DFT results

According to r²SCAN, InAuZr2 (space group I4/mmm, No. 139) has an avg. Bader vol. (Zr) of 16.6 Å^3, an avg. Bader vol. (Au) of 26.5 Å^3 and an avg. Bader vol. (In) of 22.9 Å^3. According to r²SCAN, Ni4VP16 (space group C2/c, No. 15) has a ρ × λ (worst axis) of 73.7 ×10⁻¹⁶ Ω m². According to r²SCAN+rVV10, Np2KCs3Se6 (space group C2/m, No. 12) has a cesium 5p occupation number per atom of 6.0, a normalized first moment of the occupied Cs 5p projected density of states about the VBM of -8.44 eV, a potassium 3p occupation number per atom of 6.0, a normalized first moment of the occupied K 3p projected density of states about the VBM of -12.83 eV, a neptunium 6d occupation number per atom of 2.3 and a neptunium 5f occupation number per atom of 3.9. At the r²SCAN level, La3Ir4Al7 (space group C2/m) shows an avg. Bader vol. (La) of 20.4 Å^3, an avg. Bader vol. (Ir) of 33.9 Å^3 and an avg. Bader vol. (Al) of 10.3 Å^3. According to r²SCAN + SOC, SrRbBr2Cl (space group Cmcm, No. 63) has a VB spin splitting of 0.00 meV, a coefficient α of the SOC-induced valence-band spin splitting of 0.00 eV Å, a conduction-electron spin splitting of 0.00 meV and a spin-splitting coefficient α for conduction electrons of 0.00 eV Å. According to r²SCAN shifted to the HSE06 gap, LaAgP4O12 (space group P21/c) has a direct optical absorption onset E_onset at 1 μm⁻¹ of 6.28 eV, a theoretical energy difference ΔE (absorption onset minus band gap) of 0.51 eV, a direct optical absorption onset E_onset at 10 μm⁻¹ of 7.72 eV, a linear absorption coefficient (direct transitions, 589 nm) of 0.00 per μm and an ideal PCE at 0.5 μm absorber thickness (direct transitions only) of 0.0 %. At the r²SCAN+rVV10 level, PuBr4 (space group C2/m, No. 12) shows an in-plane electron effective mass of 18 mₑ, a m_e* (DOS) of 10 mₑ, a N_c at room temperature of 7.9e+20 cm^-3, an energy separation to the next conduction band of the same spin of 0.00 eV, an E_CBM(opposite spin) − E_CBM of 1.27 eV and a hole effective mass m_h* of 1.4 mₑ. According to r²SCAN, CeFeGe3 (space group I4mm) has a crystallographic density D_x of 7.40 g cm⁻³.